Rh2SbTe3 (Pm) | r²SCAN | electrons per atom (filled shells, Te 5s): 1.8 | band centre from the Fermi level (filled shells, Te 5s): -12.44 eV | electrons per atom (filled shells, Te 5p): 4.0 | band centre from the Fermi level (filled shells, Te 5p): -4.30 eV